DFT results

AuHfN, (010)-oriented film, about 10 Å thick (on the ordered crystal's own axes), with Hg for the outermost Au / r2SCAN / electronic DOS in a window of about ±0.2 eV centered on the Fermi energy 0.186 states/eV per atom
tetragonal ZnPtC4N4 [P42/mcm], Ge-on-C substitution (Ge_C), 1 in 16 / vdW-DF3-opt1 / computed widest DOS gap near the Fermi level E_F 2.995 eV / computed gap between the highest occupied and lowest unoccupied levels 2.995 eV
SrBiBS4 [P-1], neutral S-on-Bi antisite, 28-atom cell, from the pure elements / MACE-MPA-0 (machine-learned potential) / defect formation enthalpy ΔH_f 1.74 eV
rhombohedral In5N3As2 [R-3m], (11-20) slab, 5.2 Å film / PBEsol / electronic DOS in a window of about ±0.2 eV centered on the Fermi energy 0.130 states/eV per atom
monoclinic YLa2Mg [C2/m], (100) slab, 5.2 Å film / MACE-MPA-0 (machine-learned potential) / specific surface energy 0.68 J m-2
tetragonal RhIr4 [I4/m], (110) slab, 8.5 Å film / v2-sregTM / electron work function 5.15 eV
hexagonal Ni3Ti [P63/mmc] / r2SCAN (remark: doubtful: it includes the strain energy of another functional's geometry) / mixing energy relative to Ti and Ni in the P63/mmc structure -492.0 meV/atom
CaRuAsF [P4/nmm], (100) surface, 4.0 Å film / HSE06 / E_vac − E_VBM 4.31 eV
rhombohedral CrInO3 [R-3], (10-11) slab, 8.6 Å film / r2SCAN+rVV10 / max. atomic spin moment m_s 2.470 μB
triclinic Sn2Hf3Se5Te5 [P1], neutral Se-site vacancy (V_Se) (site 5 of 5), 30-atom cell, from the pure elements / MACE-MPA-0 (machine-learned potential) (remark: doubtful: it includes the strain energy of another functional's geometry) / defect formation enthalpy ΔH_f 2.78 eV
tetragonal W8V [I4/mmm], (110) slab, 13.3 Å film / HSE06 / electron work function 4.89 eV
orthorhombic MnMo5Nb6 [Immm], (001) slab, 6.7 Å film / HSE06 / computed electronic band gap 0.00 eV
Sc6Al2CN [Fm-3m], neutral Al vacancy, 40-atom cell, from the pure elements / PBEsol / defect formation enthalpy ΔH_f 4.01 eV
monoclinic Ni3PtSi4 [P21/m] / PBEsol / formation energy from the elements -0.62 eV atom⁻¹
NaSr3RuO6 [R-3c], neutral Cu interstitial, 44-atom cell / CAM-B3LYP (remark: not the ground state; doubtful) / computed widest DOS gap near the Fermi level E_F 3.494 eV
trigonal Al2NbHf3 [P-3m1], Zr-on-Hf substitution (Zr_Hf) (11-fold site), 1 in 18 / r2SCAN / unit-cell edge length a 4.800 Å / c lattice constant 5.738 Å / ⟨d⟩ from the doped site to its 11 NNs 2.994 Å / relative change in volume per atom 0.159 %
trigonal AuPt2Sr6 [P-31m] / PET-OMat-S (machine-learned potential) / formation energy from the elements -0.63 eV atom⁻¹
tetragonal Ag8Rh [I4/mmm] / PET-OMAD-S (machine-learned potential) (remark: without LO-TO splitting) / highest Γ-point phonon frequency 170 cm⁻¹
tetragonal Y5P4S [I4/m] / PBEsol (remark: without LO-TO splitting) / highest Γ-point phonon frequency 306 cm⁻¹
CsTlBr2 [R-3m], neutral Cs vacancy, 28-atom cell / r2SCAN / mean radial shift ⟨Δr⟩ of the defect's first neighbours (negative if inward) 0.252 Å / largest displacement of a host atom 0.257 Å
La4BiAs2Te [P2/m] / r2SCAN / electronic DOS in a window of about ±0.4 eV centered on the Fermi energy 0.327 states/eV per atom
Cu4Hg2PbGeS6Se2 [Cm] / r2SCAN / ΔH_mix relative to Cu2HgPbS3Se (Cm) and Cu2HgGeS3Se (Cm) 13.01 meV/atom
Ta2RuN3 [P-62m], (10-10) surface, 8.9 Å film / HSE06 (remark: doubtful: it includes the strain energy of another functional's geometry) / specific surface energy 3.30 J m-2
Ru2PtNiAl4 [P4mm] / PBEsol / bulk modulus B 202 GPa